DFT results

Compound, Space group, Functional, Cell volume per atom [Å³/atom]
PbSi3C3Sn, P3m1, r2SCAN+rVV10, 16.0